Simulation summary

With rev-vdW-DF2, we obtain for the reaction Al(C2H5)(EtCp)* → Al(C2H5)* + (EtCp)* on Al-terminated Ni2Al3(10-11) (remark: the saddle has no imaginary mode on a rigid slab; the barrier may be too low, as DFT didn't follow the whole path) a r(Al···C) of the scissile bond in the transition structure of 2.58 angstrom, a q_Bader(ads) at the TS of -1.70 e and a ΔE_ZPE‡ for the forward reaction of -0.01 eV.